ordered CdSe0.2Te0.8 (space group I-4) was studied in DFT-r2SCAN, where its electron band mass equals 0.09 mₑ.

RbK2P (space group Fm-3m) was studied in TASK, where its electron band mass equals 0.29 mₑ.

ordered Hg0.5Zn0.5Se0.625S0.375 (space group P1) was studied in DFT-r2SCAN, where its electron band mass equals 0.07 mₑ.

Within WC, rock-salt CsF is found to have an electron band mass of 0.40 mₑ.

Within DFT-r2SCAN, Tl3CO3F (space group P63/m) is found to have an electron band mass of 0.82 mₑ.

Within DFT-r2SCAN, MgZn5CdS7 (space group Cm) is found to have an electron band mass of 0.21 mₑ.

Li3VS2Se2 (space group Cmm2) was studied in DFT (LDA), where its electron band mass equals 2.04 mₑ.

Within DFT-r2SCAN, Ag2ZrSeTe2 (space group Cmc21) (remark: doubtful) is found to have an electron band mass of 0.45 mₑ.

Within DFT (LDA), Lu2C3N6 (space group C2/m) is found to have an electron band mass of 0.72 mₑ.

RbSr2O6At (space group R-3) was studied in DFT-r2SCAN, where its electron band mass equals 0.73 mₑ.

CSi9 (space group I-4) was studied in DFT-PBEsol, where its electron band mass equals 0.26 mₑ.

Within SG4, BeZnS2 (space group P-4m2) is found to have an electron band mass of 0.40 mₑ.

Within DFT-PBEsol, Au2HgCl3I (space group P1) (remark: doubtful: it relaxed to a cell whose proportions differ from the given one's by over 8%) is found to have an electron band mass of 1.00 mₑ.

SrH2PbO2Cl2 (space group Cm) was studied in PBEsol+D3(BJ), where its electron band mass equals 0.67 mₑ.

LiScAuGa (space group F-43m) was studied in DFT-PBEsol, where its electron band mass equals 0.89 mₑ.

SbGaTe3 (space group P21/m) was studied in r2SCAN+rVV10, where its electron band mass equals 0.12 mₑ.

Within MVS, ordered Mg0.5Hg0.5Se0.25Te0.75 (space group P3m1) is found to have an electron band mass of 0.19 mₑ.

Within DFT-r2SCAN, SrSn2Te3 (space group P-3m1) is found to have an electron band mass of 0.19 mₑ.

Within N12, Sr3Sc2O5Te (space group P4/mmm) is found to have an electron band mass of 0.48 mₑ.

Within DFT-r2SCAN, Rb2Sb2STe3 (space group P1) is found to have an electron band mass of 0.71 mₑ.

ordered CaAl0.5In1.5O4 (space group Pm) was studied in DFT-HSE06, where its electron band mass equals 0.34 mₑ.

AgGa4AlTe8 (space group P-42m) was studied in DFT (LDA) (remark: doubtful: the gap is so narrow that the bands may be inverted), where its electron band mass equals 0.31 mₑ.

LiCdSb (space group P63mc) was studied in DFT-r2SCAN, where its electron band mass equals 0.05 mₑ.

LuIn2AuO6 (space group P-1) was studied in DFT-HSE06, where its electron band mass equals 1.03 mₑ.

Within HSE12s, CaBeSi (space group F-43m) is found to have an electron band mass of 0.36 mₑ.

Within TASK, LiMn2GaO4 (space group I-42m) (remark: not the ground state) is found to have an electron band mass of 0.32 mₑ.

ordered Cs0.5Rb0.5Cu2VS4 (space group Pm) was studied in DFT-r2SCAN, where its electron band mass equals 3.47 mₑ.

Within DFT-r2SCAN, K2PtS2 (space group Cmc21) is found to have an electron band mass of 0.75 mₑ.

ScHfNO2 (space group I212121) was studied in DFT-r2SCAN, where its electron band mass equals 0.66 mₑ.

La2LuAlO6 (space group R-3) was studied in DFT-r2SCAN (remark: doubtful), where its electron band mass equals 3.42 mₑ.

Sr4OSe3 (space group R-3m) was studied in optPBE-vdW, where its electron band mass equals 0.43 mₑ.

Within DFT-r2SCAN, Mg6ZnO7 (space group R-3m) is found to have an electron band mass of 0.49 mₑ.